{"compound": "bare Co(0001) surface", "system": "surface Co atom (bonded to 2 H and 9 Co; 0.1 Å above the adsorbate-free surface's top heavy atom) beside reacted H2Se (split into Se (on Co) and 2 × H (on Co)), adsorbed at an areal density of 1.19/nm²", "method": "r²SCAN+rVV10", "remark": "other products may be lower", "shortest bond length Co-H [Å]": 1.75, "longest bond length Co-H [Å]": 1.76, "shortest bond length Co-Co [Å]": 2.45, "longest bond length Co-Co [Å]": 2.48}